Computed values

We ran r2SCAN+rVV10 on Ag1 Bi1 Ca2 [P4/mmm] and found that its absorption of a small sphere in water (400 to 700 nm) is 24 μm²/μm³ and its absorption of a small sphere in water (700 to 1350 nm) is 6.6 μm²/μm³.
We ran r²SCAN on Ag4 F3 Se1 [I4/mmm] and found that its absorption of a small sphere in water (400 to 700 nm) is 9.1 μm²/μm³ and its absorption of a small sphere in water (700 to 1350 nm) is 18 μm²/μm³.
We ran r²SCAN on Al2 Ca1 Ga2 Mg1 [P-3m1] and found that its absorption of a small sphere in water (400 to 700 nm) is 11 μm²/μm³ and its absorption of a small sphere in water (700 to 1350 nm) is 4.6 μm²/μm³.
When Co1 Mn1 Ti1 V1 [P4mm] is calculated with r²SCAN, the absorption of a small sphere in water (400 to 700 nm) is 7.0 μm²/μm³ and the absorption of a small sphere in water (700 to 1350 nm) is 3.0 μm²/μm³.
When Ir12 Mg2 P7 [P-6] is calculated with r²SCAN, the absorption of a small sphere in water (400 to 700 nm) is 10 μm²/μm³ and the absorption of a small sphere in water (700 to 1350 nm) is 4.7 μm²/μm³.
We ran r²SCAN on Ag2SbAsS4 [Imma] and found that its absorption of a small sphere in water (400 to 700 nm) is 6.1 μm²/μm³ and its absorption of a small sphere in water (700 to 1350 nm) is 1.1 μm²/μm³.
When Ge2 Nd1 Ru2 [I4/mmm] is calculated with r²SCAN, the absorption of a small sphere in water (400 to 700 nm) is 17 μm²/μm³ and the absorption of a small sphere in water (700 to 1350 nm) is 7.8 μm²/μm³.
When Pd2 Sc1 Si1 [Cmcm] is calculated with r²SCAN, the absorption of a small sphere in water (400 to 700 nm) is 16 μm²/μm³ and the absorption of a small sphere in water (700 to 1350 nm) is 5.7 μm²/μm³.
When Ca3HfPd4 [P4/mmm] is calculated with r²SCAN, the absorption of a small sphere in water (400 to 700 nm) is 37 μm²/μm³ and the absorption of a small sphere in water (700 to 1350 nm) is 4.0 μm²/μm³.
We ran r²SCAN on Ta2Pt9Cu [P4/mmm] and found that its absorption of a small sphere in water (400 to 700 nm) is 8.6 μm²/μm³ and its absorption of a small sphere in water (700 to 1350 nm) is 2.5 μm²/μm³.
We ran r²SCAN on Ag1 Ca2 Pd2 [C2/c] and found that its absorption of a small sphere in water (400 to 700 nm) is 27 μm²/μm³ and its absorption of a small sphere in water (700 to 1350 nm) is 7.3 μm²/μm³.
When Co4 Hf3 Mg1 [R-3m] is calculated with r²SCAN, the absorption of a small sphere in water (400 to 700 nm) is 11 μm²/μm³ and the absorption of a small sphere in water (700 to 1350 nm) is 6.9 μm²/μm³.